DFT results

Task: estimate the PBEsol result for ZrCuAl (P6̄m2, hexagonal).
Answer: cell volume per atom 16.5 A^3/atom

As measured, undoped BeO (P63mc) has a band gap of 10.6 eV.
Task: estimate the MS2 result for the point defect Hᵢ× in BeO (P6₃/m, hexagonal) (36-atom simulation cell).
Answer: calculated largest Eg near the Fermi energy 3.711 eV and calculated occupied-unoccupied gap 3.711 eV

Q: What does HSE06 give for the point defect Zn_{Ge} in Co₆SiGe₂ (P6̄2m, hexagonal) (sublattice concentration 1/6) (remark: doubtful: the cells may be in different spin or electronic states, so their differences needn't come from the stated change)?
A: The DOS within ~0.4 eV of EF is 0.202 states/eV per atom, the spin polarization near the Fermi level is -3.14 %, the net spin magnetic moment per cell is 26 μ_B and the maximum spin magnetic moment on a single atom is 1.848 μ_B.

Task: estimate the rVV10 result for the point defect Ca_{Nb} (site 2 of 2) in NbSe₂ (P6₃/mmc, hexagonal) (sublattice concentration 1/12).
Answer: DOS within ~0.4 eV of EF 0.606 states/eV per atom